With r²SCAN+rVV10//rev-vdW-DF2, we obtain for the reaction MoF6* → MoF5* + F* on Si-terminated Mo3Si(110) precovered with 7.4 Cl per nm² (1.35 nm² cell) (remark: the same calculation in rev-vdW-DF2 missed its lab check on clean surfaces' barriers; the layer rearranges into a higher form than its reference, and a lower one may exist; it binds differently on the clean surface) a ΔETS relative to the clean surface (gas-phase reference for both) of 0.44 eV.
Calculations on Ga on Al's site next to O on N's site in wurtzite AlN [P63mc] (charge 0, spin 1/2, about Cs symmetry, nucleus: Al with 4 N at 1.87 to 1.90 Å, 6.27 Å from the atom with the most spin, mean of 2 alike) with PBEsol on HSE06 geometries (remark: this charge is never the stable one) yield a ²⁷Al CQ of 2.14 MHz and a Voronoi spin population of the atom of 0.003 electrons.